{"formula": "α-cristobalite SiO2(101) with 4.9 single silanols per nm²", "case": "band of the O-H stretch of hydrogen-bonded OH bonded to Si (the 2nd highest in wavenumber of 3 such; one mode per cell) at the reacting site after the step O-SiMe3* + Sn(NMe2)4 → O-Sn(NMe2)3* + SiMe3(NMe2) (earlier: SiMe3(NMe2) binds at O-H and loses NMe2 as HNMe2), 1.6 nm² cell", "xc": "PBEsol", "remark": "the product may have lower forms", "avg. bond length (stretching bonds) [angstrom]": 1.017}